Computed values

α-cristobalite SiO2(101) with 4.9 single silanols per nm², etch step (*O)HfF3 + HCl(g) → *OH + HfClF3(g) (HCl breaking the last Hf-O back bond; once the site has reacted with 2 HF; Hf in place of the reacting Si atom; the site also has a dative bond to *OH), 1.63 nm² cell
functional: r2SCAN+rVV10
remark: the reference surface relaxed to a lower form
zero-point contribution to the adsorption energy of the reactant: 0.08 eV
ZPE correction to the reaction energy (separated reactants → separated products): 0.09 eV

m-ZrO2(-111) surface hydroxylated with 4.5 bridge-bonded OH per nm², reaction OH* + MeSO3H → O3SMe* + H2O (surface group's replacement), 1.33 nm² simulation cell
functional: r2SCAN+rVV10
ZPE contribution to the adsorption energy of the precursor state before reaction: -0.02 eV

Ge(111), with one Cl on each top Ge atom, etch step (*Ge)3GeCl + Cl2(g) → (*Ge)2GeCl2 + *GeCl (Cl2 breaking the Ge-Ge back bond), 1.25 nm² cell
functional: r2SCAN+rVV10
zero-point energy contribution to the adsorption energy prior to reaction: 0.01 eV

(2×1)-reconstructed Si(100) carrying one H on every dimer atom, etch step (*Si)SiCl3 + Cl2(g) → *SiCl + SiCl4(g) (Cl2 breaking the last Si-Si back bond; once the site has reacted with 2 HCl), in-plane supercell area: 1.18 nm2
functional: r2SCAN+rVV10
zero-point energy contribution to the adsorption energy prior to reaction: 0.02 eV

hydroxylated α-Al2O3(0001) surface (15.3 bridging OH nm⁻²), reaction O-H* + CoCp2 → O-Co(C5H5)* + CpH (first ligand exchange), 1.37 nm² simulation cell
functional: r2SCAN+rVV10
ZPE contribution to the adsorption energy of the precursor state before reaction: 0.02 eV

clean (100) surface of TiN, reaction Hf(NMe2)4 → Hf(NMe2)3* + NMe2* (dissociative adsorption), 1.16 nm² simulation cell
functional: r2SCAN+rVV10
remark: its electronic state is in doubt
ZPE contribution to the adsorption energy of the precursor state before reaction: -0.01 eV
ZPE(product) − ZPE(separated reactants): -0.01 eV

AlN(10-10) with NH2 on every surface Al and H on every surface N, one per atom, reaction N-H* + SiH(NMe2)3 → N-SiH(NMe2)2* + HNMe2 (first ligand exchange), 0.93 nm² simulation cell
functional: r2SCAN+rVV10
ZPE contribution to the adsorption energy of the precursor state before reaction: 0.01 eV

Si0.5Ge0.5(100)-(2×1) with one F per dimer atom, etch step (*Si)GeF3 + H(g) → *Si• + GeHF3(g) (H• breaking the last Ge-Si back bond, from the Ge side; once the site has reacted with 2 F2), Ge site with initial d(Ge–F) = 1.70, 1.74, 1.75 Å and d(Ge–Si) = 2.38 Å, 1.22 nm² supercell
functional: r2SCAN+rVV10
remark: one random arrangement of the alloy
zero-point energy contribution to the adsorption energy prior to reaction: 0.02 eV
ZPE correction to the reaction energy (separated reactants → separated products): 0.18 eV